We ran DD-r²SCAN on a N_i center in baddeleyite-type hafnia (spin-polarized, total moment 1 μB at charge state -2 and 0 μB at charge state -3) (remark: one charge is never the lowest (negative U); the same atoms are lower as another defect; such values missed their lab check) and found that its vertical emission energy if radiative (electron capture at charge -2) is 1.10 eV and its vertical photoionization energy (electron release from charge -3) is 4.87 eV.
We ran r2SCAN on a Mn_Si center in 4H-silicon carbide (at the k site of Si, total magnetic moment 3 μ_B for q = 0 and 4 μ_B for q = -1) (remark: such energies were too low in their lab check) and found that its vertical emission energy if radiative (electron capture at charge 0) is 0.81 eV, its vertical photoionization energy (electron release from charge -1) is 1.49 eV, its vertical emission energy if radiative (hole capture at charge -1) is 1.12 eV and its vertical photoionization energy (hole release from charge 0) is 1.80 eV.
When Sn_Si–V_O in alpha-quartz silica (spin-polarized, total moment 0 μB at charge state +2 and 1 μB at charge state +1) is calculated with HISS (remark: it has rearranged away from the named sites; one charge is never the lowest (negative U); an unsure charge correction; such values missed their lab check), the vertical emission energy if radiative (electron capture at charge +2) is 2.99 eV, the vertical photoionization energy (electron release from charge +1) is 8.44 eV, the vertical emission energy if radiative (hole capture at charge +1) is 0.54 eV and the vertical photoionization energy (hole release from charge +2) is 5.98 eV.
We ran HSE06 on Sb_Si–H_i in silicon-I (spin-polarized, total moment 0 μB at charge state +2 and 1 μB at charge state +1) (remark: one charge is never the lowest (negative U); the pair isn't bound at some charges; such energies were too low in their lab check) and found that its vertical emission energy if radiative (electron capture at charge +2) is 0.42 eV, its vertical photoionization energy (electron release from charge +1) is 0.55 eV, its vertical emission energy if radiative (hole capture at charge +1) is 0.59 eV and its vertical photoionization energy (hole release from charge +2) is 0.72 eV.
When Ge_Si–V_N in beta-silicon nitride (space group P63/m, no. 176) (nitrogen site having 3 silicon neighbours, mean distance 1.73 Å, excess of spin-up over spin-down worth 1 μB at charge 0 and 0 μB at charge -1, charge -1 relaxed to a metastable form) is calculated with DD-r²SCAN (remark: such values missed their lab check), the vertical emission energy if radiative (electron capture at charge 0) is 2.12 eV, the vertical photoionization energy (electron release from charge -1) is 4.47 eV, the vertical emission energy if radiative (hole capture at charge -1) is 2.48 eV and the vertical photoionization energy (hole release from charge 0) is 4.83 eV.
We ran r2SCAN on a Rh_i center in α-aluminum oxide (space group R-3c, no. 167) (net spin moment: 0 μB for charge +3, 1 μB for charge +2, metastable defect configuration for charge +3) (remark: such energies were too low in their lab check) and found that its vertical emission energy if radiative (electron capture at charge +3) is 3.03 eV, its vertical photoionization energy (electron release from charge +2) is 6.16 eV, its vertical emission energy if radiative (hole capture at charge +2) is 0.99 eV and its vertical photoionization energy (hole release from charge +3) is 4.12 eV.
We ran DD-r²SCAN on K on Ga's site in wurtzite GaN (space group P63mc) (net spin 1 μB at charge +1 and 2 μB at charge 0) (remark: the spin is unsure; may be a broken-symmetry spin state; such values missed their lab check) and found that its vertical emission energy if radiative (electron capture at charge +1) is 1.98 eV, its vertical photoionization energy (electron release from charge 0) is 3.30 eV, its vertical emission energy if radiative (hole capture at charge 0) is 0.39 eV and its vertical photoionization energy (hole release from charge +1) is 1.71 eV.
When Re on Zr's site in monoclinic ZrO2 (space group P21/c) (net spin 2 μB at charge +1 and 3 μB at charge 0) is calculated with r2SCAN (remark: a lower electronic state was found; the host also self-traps holes; such energies were too low in their lab check), the vertical emission energy if radiative (hole capture at charge 0) is 1.13 eV and the vertical photoionization energy (hole release from charge +1) is 3.87 eV.